Simulation summary

the gas-phase protolysis BBrF2 + HF → BF3 + HBr by ωB97X-D3(BJ) → r(B–F) for the bond formed in the first product 1.32 Å, Mayer bond order of the first product's new boron–fluorine bond 1.25, net atomic charge of B in the first product by Hirshfeld partitioning 0.43 e, length of the newly formed H–Br bond in the second product 1.42 Å, Mayer bond order between the newly bonded H and Br atoms in the second product 0.99
reaction intermediate of WH(O)F3 + BH3 → WH2(O)F2 + BH2F (ligand exchange, gas phase), singlet state, after bond formation but before bond cleavage by ωB97X-V → B–F separation for the bond created by the reaction 1.46 Å, B–F Mayer BO (bond made in the reaction) 0.75